{"compound": "amorphous InGaZnO4 of low density (5.53 g/cm³)", "system": "O atom (bonded to 1 Ga and 3 Zn; 3.91 Å from the defect) at an O vacancy (charge +2; the missing O was bonded to 1 In, 1 Ga and 1 Zn; nearest metals Ga at 2.0 Å, Zn at 2.1 Å, In at 2.3 Å, Ga at 2.6 Å and Ga at 3.3 Å)", "method": "LAK on r²SCAN geometries", "remark": "such values missed their lab check; a learned potential made the glass; includes a lasting rearrangement of the glass", "quadrupole coupling C_Q of ¹⁷O [MHz]": -3.83}